First-principles data

compound	space group	system	functional	remark	result
zinc blende BeTe	-	+1% biaxial strain parallel to (111)	DFT (r2SCAN)	-	strain-induced change in total energy 1.981 meV per atom; average in-plane stress (tensile positive) 1.390 GPa
chalcopyrite ZnSnSb2	-	+0.75% biaxial strain parallel to (110)	SevenNet-0+D3(BJ) (machine-learned potential)	-	strain-induced change in total energy 0.461 meV per atom; average in-plane stress (tensile positive) 0.309 GPa
wurtzite MgSe	-	uniaxial ε_[1-100] = +2.25%, ε⊥ = 0	DFT (r2SCAN)	-	strain-induced change in total energy 3.031 meV per atom; uniaxial stress (tension positive) 1.668 GPa
Ga2AsSb	P-4m2, #115	+2.25% biaxial strain parallel to (001), zero out-of-plane strain	DFT (r2SCAN)	-	strain-induced change in total energy 10.61 meV per atom; average in-plane stress (tensile positive) 2.904 GPa
anticotunnite Li2O	-	+2.4% biaxial strain parallel to (001), zero out-of-plane strain	vdW-DF2	-	strain-induced change in total energy 4.981 meV per atom; average in-plane stress (tensile positive) 3.847 GPa
epsilon-Cu3Sn	Pmmn, #59	+1.6% biaxial strain parallel to (001), zero out-of-plane strain	SevenNet-l3i5 (machine-learned potential)	-	strain-induced change in total energy 5.352 meV per atom; average in-plane stress (tensile positive) 3.567 GPa
KLi2F3	Immm, #71	-1.6% biaxial strain parallel to (010)	DFT (r2SCAN)	-	strain-induced change in total energy 1.799 meV per atom; average in-plane stress (tensile positive) -1.641 GPa
Ga3Al3P2Sb4	P3m1, #156	uniaxial strain ε = +1.5% along [11-20]	DFT (r2SCAN)	-	strain-induced change in total energy 1.521 meV per atom; uniaxial stress (tension positive) 1.334 GPa
La2SeF2Cl2	R-3m	+2.4% uniaxial strain along [1-100]	r2SCAN+D3(BJ)	-	strain-induced change in total energy 3.807 meV per atom; uniaxial stress (tension positive) 2.205 GPa
TiAg	Pmma, #51	+2.4% biaxial strain parallel to (010), zero out-of-plane strain	DFT (r2SCAN)	doubtful	strain-induced change in total energy 14.37 meV per atom
Al4PAs2Sb	P-42m	+2.4% uniaxial strain along [110]	DFT (r2SCAN)	-	strain-induced change in total energy 4.576 meV per atom; uniaxial stress (tension positive) 2.550 GPa
chalcopyrite GaAlP2	-	+3% biaxial strain parallel to (001)	DFT (r2SCAN)	-	strain-induced change in total energy 15.41 meV per atom; average in-plane stress (tensile positive) 3.960 GPa
In3Ga2As5	R3m, #160	+1.5% biaxial strain parallel to (0001)	DFT (r2SCAN)	-	strain-induced change in total energy 4.639 meV per atom; average in-plane stress (tensile positive) 1.846 GPa
Ge5Si3	Pm	+2.4% biaxial strain in the (001) plane	MACE-MPA-0 (machine-learned potential)	-	strain-induced change in total energy 12.54 meV per atom; average in-plane stress (tensile positive) 3.622 GPa
beta-V2O5	-	+1.2% biaxial strain parallel to (001)	PET-OMAD-S+D3(BJ) (machine-learned potential)	-	strain-induced change in total energy 2.553 meV per atom; average in-plane stress (tensile positive) 3.054 GPa
ZnO	F-43m, #216	-1.6% biaxial strain parallel to (110)	vdW-DF2	-	strain-induced change in total energy 3.904 meV per atom; average in-plane stress (tensile positive) -3.238 GPa